Simulation summary

## the aqueous cleavage of the Si-H bond of Si(SiH3)3-H (a cluster model of silicon) by OH⁻, 3 further explicit waters, etchant at 1 mol/L, associative path
PBE0-D3(BJ)/SMD//B3LYP-D4 results
remark: this method missed its lab check
Gibbs free energy of activation ΔG‡ at 25 °C for the greatest climb from the reactants or any previously reached minimum: 70.6 kJ/mol
log10 of the Eyring rate constant per bond (s⁻¹) at 25 °C and 1 M etchant: 0.4

## amorphous InGaZnO4, O atom (bonded to 2 In and 1 Ga; 3.07 Å from the defect) at an O vacancy holding one H (charge -1; as H on metal; the missing O was bonded to 3 In and 1 Ga; nearest metals Ga at 1.5 Å, Zn at 1.9 Å, Ga at 2.2 Å, Zn at 3.2 Å and Ga at 3.3 Å)
LAK on r2SCAN geometries results
remark: such values missed their lab check; a learned potential made the glass; metals trap two of the electrons, and in HSE06 such forms are almost never as stable as charge +1
¹⁷O quadrupolar coupling constant C_Q: -5.10 MHz